DFT-PBEsol gives TiHf2ZrSi4 (space group Pmmm) a ΔHf of -0.56 eV per atom.
DFT-PBE gives Cd3InScO6 (space group R3m) a calculated electronic band gap of 0.64 eV.
DFT-PBEsol predicts that Fe7Co (space group Cmmm) has a ΔHf of 0.00 eV per atom.
DFT-PBE gives Sc4Co4Ge5Si2 (space group I4/mmm) a ΔHf of -0.67 eV per atom.
DFT-PBEsol gives PbGeSi10 (space group Cm) an atomic volume of 21.5 Å³ per atom.
DFT (LDA) gives nevskite (BiSe) (space group P-3m1) a c44 of 35.26 GPa and an isotropic Poisson ratio (VRH) of 0.270.
DFT-PBE gives GaAlO3 (space group R32) an atomic volume of 9.4 Å³ per atom.
As measured, unstrained GaN (wurtzite, P63mc) has an electron mass of 0.2 m_e (300 K). DFT-PBEsol gives hexagonal GaN ((0001) plane strained biaxially by +3%) an effective mass of electrons of 0.15 mₑ.